Simulation summary

[DD-r2SCANH with spin-orbit coupling] stannite CuZn2GaS4: bandgap difference (lowest direct − fundamental, DD-r2SCANH) = 0.00 eV
[DD-r2SCANH with spin-orbit coupling] BaMg5Sb4 (P-3m1, #164): bandgap difference (lowest direct − fundamental, DD-r2SCANH) = 0.91 eV
[DD-r2SCANH with spin-orbit coupling] CuGaOS (P2_1/c, #14): bandgap difference (lowest direct − fundamental, DD-r2SCANH) = 0.00 eV
[DD-r2SCANH with spin-orbit coupling] Ba7Bi4O (C2/m, #12): bandgap difference (lowest direct − fundamental, DD-r2SCANH) = 0.04 eV
[DD-r2SCANH with spin-orbit coupling] La2Ti2O7 (Cmc21): bandgap difference (lowest direct − fundamental, DD-r2SCANH) = 0.15 eV
[DD-r2SCANH with spin-orbit coupling] Sr6CaHf(BO3)6 (R-3): bandgap difference (lowest direct − fundamental, DD-r2SCANH) = 0.04 eV
[DD-r2SCANH with spin-orbit coupling] benitoite (BaTiSi3O9): bandgap difference (lowest direct − fundamental, DD-r2SCANH) = 0.01 eV
[DD-r2SCANH with spin-orbit coupling] δ-Y2S3: bandgap difference (lowest direct − fundamental, DD-r2SCANH) = 0.00 eV
[DD-r2SCANH with spin-orbit coupling] BaCuScS3 (Cmcm, #63): bandgap difference (lowest direct − fundamental, DD-r2SCANH) = 0.20 eV
[DD-r2SCANH with spin-orbit coupling] Mg4ZnSe5 (Cmc2_1, #36): bandgap difference (lowest direct − fundamental, DD-r2SCANH) = 0.00 eV
[DD-r2SCANH with spin-orbit coupling] NaNbN2 (R-3m, #166): bandgap difference (lowest direct − fundamental, DD-r2SCANH) = 0.27 eV
[DD-r2SCANH with spin-orbit coupling] La2(CN2)3 (C2/m): bandgap difference (lowest direct − fundamental, DD-r2SCANH) = 0.04 eV